{"compound": "H at an interstitial site in amorphous In-Hf oxide (In:Hf = 5:1 at. ratio)", "system": "155-atom sample no. 4, Fermi level at the conduction band minimum, against ½H2", "method": "HSE06 hybrid DFT", "remark": "a learned potential made the glass; the activation energy is too high, to judge by measurements on In-Ga-Zn oxides", "sum of the lowest formation energy and the long-range migration barrier, charge +1 [eV]": 0.19}